Computed values

zinc-blende InAs (F-43m), H on As's site, charge +2, H relaxed off the site, like an interstitial beside a vacancy / DFT (PBEsol) / distance from H to In (the 2 nearest In among the neighbors of H and of its starting site): 2.07 Å / distance from H to In (the 3rd to 4th nearest In among the neighbors of H and of its starting site): 3.90 Å